Crystal & Symmetry & Theory & V/N [Å³/atom] \\
\hline
orthorhombic Ga₂TiO₅ & Pnma & r2SCAN & 11.2 \\
Ti4MoN3 & Cmcm & r2SCAN & 11.2 \\
NdSe2 & P21/c & r²SCAN+rVV10 & 24.8 \\
trigonal Mo₂SiSe₂S₄ & P3̄m1 & r²SCAN+rVV10 & 18.9 \\
monoclinic NaAl(CN₂)₂ & C2/m & B3LYP & 11.4 \\
rhombohedral Pt₃Pb₂S₂ & R3̄m & r2SCAN & 21.9 \\
tetragonal Fe₂Si₃ & P4̄c2 & r2SCAN & 11.7 \\
orthorhombic Gd₂W₃O₁₂ (gadolinium tungstate) & Pbcn & r2SCAN & 21.8 \\